First-principles data

Calculations on Ti3Zn2Al2 (space group Cmmm) with r2SCAN meta-GGA (remark: the magnetic order is undecided) yield a net spin moment of 0.00 μ_B/atom.
Calculations on GaAl3As4 (space group No. 215) with AMSET without the carriers' screening of phonons (r2SCAN's bands fitted to HSE06's, with spin-orbit coupling) yield a relative contribution of polar optical phonons to electron scattering in the pure crystal at 600 K of 96 %, a ratio of the maximum n-type power factor along the best axis to the worst-axis power factor at the same carrier concentration (AMSET, 600 K) of 1.0, a maximum n-type power factor along the best axis at 600 K (AMSET) of 32.5 μW/(cm K²), an AMSET n-type conductivity at 600 K for n = 10¹⁹ cm⁻³ of 244 S/cm and an electron mobility at n = 10¹⁹ cm⁻³ and 600 K (AMSET) of 152 cm²/Vs.
Calculations on Hf3CSb (space group No. 63) with isotropic Eliashberg theory in PBEsol yield a superconducting critical temperature Tc from the isotropic Eliashberg equations of 0.0 K.
With r2SCAN meta-GGA, we obtain for Ti5VC5 (space group No. 12) a clean-limit coherence length (r2SCAN) of 911 nm, a λL (clean limit, r2SCAN) of 71 nm, an electron–phonon coupling constant times mean square phonon energy in r2SCAN of 974 meV² and an Allen-Dynes logarithmic average frequency ωln calculated with the r2SCAN functional of 40.4 meV.
Calculations on CaAg2GeS4 (space group No. 111) with r2SCAN meta-GGA yield a formation enthalpy of -0.76 eV atom⁻¹.
Calculations on ScHf5Si4 (space group No. 83) with r2SCAN meta-GGA yield an atomic volume of 18.1 Å³/atom.
Calculations on Ag2Au3 (space group No. 83) with r2SCAN+rVV10, from the Fermi surface yield a mean free-carrier plasma frequency ωpl of 7.79 eV.
Calculations on zirconium germanate (ZrGeO4) (space group No. 141) with HSE06 hybrid DFT (remark: with a line 78% as strong at 195 cm⁻¹) yield an ω of the strongest Raman mode in HSE06 of 381 cm-1.